Calculated properties

We ran HSE06 on CZSiS (Pc, no. 7) and found that its calculated minimum direct energy gap is 3.051 eV. In the lab, Cu2ZnSiS4 (wurtz-stannite, Pmn21) shows a smallest direct gap of 3.32 eV (300 K).
When Ga5PAs4 (I-4, no. 82) is calculated with GFN1-xTB (tight binding), the wavenumber of the lowest-lying optical phonon at the Brillouin zone centre (negative if imaginary) is 75.00 1/cm.
We ran PET-OMat-S+D3(BJ) (machine-learned potential) on KRb2P (Fm-3m, no. 225) and found that its formation enthalpy is -0.2 eV per atom.
When Mo2Ni (I4/mcm, no. 140) is calculated with vdW-DF, the wavenumber of the lowest-lying optical phonon at the Brillouin zone centre (negative if imaginary) is 123.9 1/cm.
We ran HSE06 on ZrMnAu4 (C2/m, no. 12) (remark: without LO-TO splitting) and found that its highest-frequency Γ mode without LO–TO splitting is 200 1/cm.
We ran HSE06 on ZrPtCoAl (F-43m, no. 216) (remark: not the ground state) and found that its K_0 is 169 GPa.
We ran r²SCAN on Cs2K2ZnP2 (R-3m, no. 166) (+0.75% biaxial strain in the (11-20) plane) and found that its wavenumber of the lowest-lying optical phonon at the Brillouin zone centre (negative if imaginary) is 40.01 1/cm, its mean clamped-ion dielectric constant is 4.457 and its directionally averaged long-wavelength refractive index is 2.111.
When LiAgIn2S4 (I-4) is calculated with HSE06, the calculated energy band gap is 2.4 eV.
When CdBeZn2O4 (I-42m, no. 121) is calculated with PBEsol, the elastic Debye temperature θ_D is 429.1 K.
We ran HSE06 on AgAuCuPSe4 (I-4) and found that its V/N is 23 Å^3/atom.
When CsSrTlCl6 (P312, no. 149) is calculated with evGW@r2SCAN, the calculated energy band gap is 6.1 eV.
When Al5P2AsSb2 (R3m) is calculated with PET-OMAD-S (machine-learned potential), the V/N is 24 Å^3/atom.
When CaCu2Ge2 (I4/mmm, no. 139) is calculated with HSE06 (remark: doubtful: it includes the strain energy of another functional's geometry), the formation enthalpy is -0.4 eV per atom.
When AgCu2AsO4 (I-42m, no. 121) is calculated with HISS (remark: doubtful: it relaxed to a cell whose proportions differ from the given one's by over 8%), the calculated minimum direct energy gap is 1.588 eV.
We ran PBEsol on Sr4HfPbO8 (P2/m) (remark: without LO-TO splitting) and found that its highest-frequency Γ mode without LO–TO splitting is 617 1/cm.
We ran PBEsol on ScCuOSe (P4/nmm, no. 129) and found that its formation enthalpy is -1.9 eV per atom.